DFT results

1. one Pd atom on free-standing single-layer h-BN with a tetravacancy (one N and its three neighbours) where O replaces each of the 6 rim atoms: RPBE on r2SCAN+rVV10 geometries (remark: the same calculation in r2SCAN+rVV10 missed its lab check; a site away from the opening is lower) E_bind at the most favourable binding site, free-atom reference, positive when bound -0.28 eV, energy of the most strongly bound site measured from the adatom state on the pristine sheet 0.75 eV
2. one Au atom on free-standing monolayer 1H-MoS2 with one S vacancy in the upper face, at 2% biaxial tension: rev-vdW-DF2 on r2SCAN+rVV10 geometries (remark: the same calculation in r2SCAN+rVV10 missed its lab check) E_bind at the most favourable binding site, free-atom reference, positive when bound 3.15 eV, energy at the top of the pass-through barrier, relative to the atom far from the sheet 2.12 eV, energy of the most strongly bound site measured from the adatom state on the pristine sheet -2.24 eV, energy of the penetration transition state referenced to the adatom on the pristine sheet 3.04 eV
3. one Ti atom on suspended single-layer 1T-PtS₂ with a closest-spaced pair of V_S, one per face: r2SCAN+rVV10 (remark: this method missed its lab check; the empty opening is metastable; a lower state that displaces an atom of the sheet isn't counted) E_bind at the most favourable binding site, free-atom reference, positive when bound 6.16 eV, energy at the most stable site relative to bulk Ti -1.28 eV
4. tetragonal CuAl₂ [I4/mcm], substitutional-interstitial Mo-O pair (Mo on the Al site), θ phase structure, 96-site supercell, 3.88 Å apart, sharing no host neighbours, O beside 4 Al: r²SCAN (remark: not checked against measurements; the interaction reaches far, so further shells and periodic images may matter) Eb (positive if bound) -0.101 eV
5. cubic Al [Fm-3m], interstitial oxygen atom paired with a substitutional phosphorus atom on the aluminum site, 108-site supercell, 4.57 Å apart, sharing 1 host neighbour, O beside 4 Al: PBEsol on rescaled r2SCAN geometries (remark: not checked against measurements; takes r2SCAN's k-mesh correction, which is too large for this functional) Eb (positive if bound) 0.040 eV
6. Cu [Fm-3m], Rh-O pair (Rh on Cu's site and interstitial O), 108-site supercell, 4.06 Å apart, sharing 1 host neighbour, O beside 6 Cu: PBEsol on rescaled r2SCAN geometries (remark: not checked against measurements) Eb (positive if bound) -0.008 eV
7. single Sb atom on freestanding 1H-TaS₂ monolayer with an S divacancy formed by removing the top and bottom S atoms of one column: r2SCAN+rVV10 on rev-vdW-DF2 geometries (remark: this method missed its lab check; noisy, as this method makes the sheet falsely magnetic) E_bind at the most favourable binding site, free-atom reference, positive when bound 3.06 eV, energy at the top of the pass-through barrier, relative to the atom far from the sheet -2.30 eV, energy of the most strongly bound site measured from the adatom state on the pristine sheet -1.25 eV, energy of the penetration transition state referenced to the adatom on the pristine sheet -0.49 eV
8. one Pt atom on a freestanding ML h-BN membrane with a single B-site vacancy (V_B): HSE06+rVV10 on r2SCAN+rVV10 geometries (remark: the same calculation in r2SCAN+rVV10 missed its lab check) E_bind at the most favourable binding site, free-atom reference, positive when bound 7.08 eV, energy at the top of the pass-through barrier, relative to the atom far from the sheet -5.70 eV, energy of the most strongly bound site measured from the adatom state on the pristine sheet -5.53 eV, energy of the penetration transition state referenced to the adatom on the pristine sheet -4.15 eV